First-principles data

Crystal	Space group	System	Theory	Energy relative to the unstrained cell [meV/atom]	Uniaxial stress, positive in tension [GPa]
monoclinic ruthenium germanide (RuGe2)	C2/m, #12	+0.5% uniaxial deformation along [100]	PET-MAD-S 1.6 (machine-learned potential)	0.282	1.159